Simulation summary

1. ordered PtSe₁.₂Te₀.₈ in #156, +2.25% uniaxial strain along [11-20], other dimensions held: DFT-LDA D(E) averaged from about 0.4 eV below to about 0.4 eV above E_F 0.354 states/eV per atom
2. CoPd₂Al₃ in #164: LDA (VWN) D(E) averaged from about 0.4 eV below to about 0.4 eV above E_F 0.546 states/eV per atom
3. YZr₄O₉ in #1: GGA-PBEsol D(E) averaged from about 0.4 eV below to about 0.4 eV above E_F 0.295 states/eV per atom
4. Sc₃Ir₃Co₃Al₂In in #44: vdW-DF3-opt1 D(E) averaged from about 0.4 eV below to about 0.4 eV above E_F 0.375 states/eV per atom
5. VMo₂N₃ in #155: revTPSS D(E) averaged from about 0.4 eV below to about 0.4 eV above E_F 0.526 states/eV per atom
6. Al2B5N6P in R3m, -1.5% biaxial strain in the (0001) plane: optB88-vdW D(E) averaged from about 0.4 eV below to about 0.4 eV above E_F 0.043 states/eV per atom
7. gamma-MoC in #187: HSE D(E) averaged from about 0.4 eV below to about 0.4 eV above E_F 0.158 states/eV per atom
8. Sc₆Co₄NiPd in #139: r2SCAN+rVV10 D(E) averaged from about 0.4 eV below to about 0.4 eV above E_F 0.391 states/eV per atom, spin polarization near the Fermi level 33.69 %, max. atomic spin moment m_s 1.205 μB, formation energy referenced to the P4/mmm phases of Sc₃Co₂Pd and Sc₃Co₂Ni 6.298 meV atom⁻¹
9. ordered Ta₀.₅Nb₀.₅B₂ in #47, 1 + 1 superlattice: MN15-L D(E) averaged from about 0.4 eV below to about 0.4 eV above E_F 0.316 states/eV per atom
10. TaRu₅ in #38: GGA-PBEsol D(E) averaged from about 0.4 eV below to about 0.4 eV above E_F 0.965 states/eV per atom
11. CuTi₂P₃ in #115: WC D(E) averaged from about 0.4 eV below to about 0.4 eV above E_F 0.506 states/eV per atom
12. TiTaNb₄N₆ in #187: GGA-PBEsol D(E) averaged from about 0.4 eV below to about 0.4 eV above E_F 0.280 states/eV per atom, shear modulus (VRH average) 200.5 GPa, aggregate Young's modulus Y (VRH) 501.8 GPa, elastic tensor component C11 619.3 GPa, elastic tensor component C12 216.7 GPa, elastic tensor component C13 171.6 GPa
13. Ta₃Mo₂Rh in #123: DFT-LDA D(E) averaged from about 0.4 eV below to about 0.4 eV above E_F 0.670 states/eV per atom
14. MnFe in Pmmn: r2SCAN-L D(E) averaged from about 0.4 eV below to about 0.4 eV above E_F 1.282 states/eV per atom
15. Sn₃Sb₂Se₆ in #162: r2SCAN+rVV10 D(E) averaged from about 0.4 eV below to about 0.4 eV above E_F 0.156 states/eV per atom
16. MgSc₂CSn in #123: GGA-PBEsol D(E) averaged from about 0.4 eV below to about 0.4 eV above E_F 0.200 states/eV per atom
17. K₄Pb₂BiSb₃ in #8: GGA-PBEsol D(E) averaged from about 0.4 eV below to about 0.4 eV above E_F 0.495 states/eV per atom, frequency of the highest optical mode at Γ in the computed cell 148.2 1/cm, formation energy referenced to the Ibam phases of K₂PbSb₂ and K₂PbBi₂ 0.609 meV atom⁻¹
18. CrCo₃ in #221: HSE D(E) averaged from about 0.4 eV below to about 0.4 eV above E_F 0.339 states/eV per atom, spin polarization near the Fermi level 2.24 %, max. atomic spin moment m_s 3.799 μB
19. MgLaNi₂Ga₂ in #12: HSE D(E) averaged from about 0.4 eV below to about 0.4 eV above E_F 0.463 states/eV per atom
20. WTlOBr₄ in #12: optB86b-vdW D(E) averaged from about 0.4 eV below to about 0.4 eV above E_F 0.583 states/eV per atom
21. Ca2La2Ir3RuSn4 in Fmm2: GGA-PBEsol D(E) averaged from about 0.4 eV below to about 0.4 eV above E_F 0.588 states/eV per atom, shear modulus (VRH average) 34.17 GPa, aggregate Young's modulus Y (VRH) 89.19 GPa, frequency of the highest optical mode at Γ in the computed cell 216.2 1/cm, formation energy referenced to the P4mm phases of CaLaRu₂Sn₂ and CaLaIr₂Sn₂ -2.442 meV atom⁻¹, VRH Poisson's ratio 0.305
22. GaAl₆Sb₃As₄ in #12: GGA-PBEsol D(E) averaged from about 0.4 eV below to about 0.4 eV above E_F 0.360 states/eV per atom, shear modulus (VRH average) 28.09 GPa, aggregate Young's modulus Y (VRH) 74.80 GPa, VRH Poisson's ratio 0.331, longitudinal sound speed in the polycrystalline material 4.608 km s⁻¹, v_t (polycrystal) 2.314 km s⁻¹
23. Pt₆SnPb₅ in #155, -2.25% biaxial strain in the (0001) plane, other dimensions held: OFR2 D(E) averaged from about 0.4 eV below to about 0.4 eV above E_F 0.426 states/eV per atom, strain energy 18.99 meV atom⁻¹, ⟨σ_∥⟩ (tension positive) -6.611 GPa
24. Mg5CdPt4Au2 in I4/mmm: WC D(E) averaged from about 0.4 eV below to about 0.4 eV above E_F 0.261 states/eV per atom
25. Zr₄In in #87: r²SCAN D(E) averaged from about 0.4 eV below to about 0.4 eV above E_F 1.069 states/eV per atom, frequency of the highest optical mode at Γ in the computed cell 201.1 1/cm
26. Ge5C in P21: r²SCAN (remark: doubtful: it relaxed to a cell whose proportions differ from the given one's by over 8%) D(E) averaged from about 0.4 eV below to about 0.4 eV above E_F 0.216 states/eV per atom
27. In4AuSb2As3 in Imm2: DFT-LDA D(E) averaged from about 0.4 eV below to about 0.4 eV above E_F 0.409 states/eV per atom
28. ordered NbW₀.₅Mo₄.₅ in #71: r2SCAN+SOC D(E) averaged from about 0.4 eV below to about 0.4 eV above E_F 0.523 states/eV per atom
29. CuCd₂Zn₃O₆ in #146: GGA-PBEsol D(E) averaged from about 0.4 eV below to about 0.4 eV above E_F 0.320 states/eV per atom, spin polarization near the Fermi level -65.51 %, max. atomic spin moment m_s 0.558 μB
30. ordered AlP₀.₂₅As₀.₇₅ in #12: AM05 D(E) averaged from about 0.4 eV below to about 0.4 eV above E_F 0.346 states/eV per atom
31. Nb2Mo in P4/mmm: r²SCAN D(E) averaged from about 0.4 eV below to about 0.4 eV above E_F 0.936 states/eV per atom, frequency of the highest optical mode at Γ in the computed cell 251.4 1/cm
32. YSc₃Ge₄ in #8: AM05 D(E) averaged from about 0.4 eV below to about 0.4 eV above E_F 0.519 states/eV per atom, formation energy referenced to the Cmcm phases of ScGe and YGe 22.88 meV atom⁻¹